First-principles data

r²SCAN+rVV10 run on O adsorbed on clean diamond C(100)-2×1 with unbuckled dimers, 7.9 atoms/nm², 1.01 nm² supercell (remark: a rebuilt layer, which a real surface needn't reach; from a provisional projection; r2SCAN+rVV10's magnetism here may be an artefact) finished: mean O-C ICOHP (added O bonded to 2 C) = -11.49 eV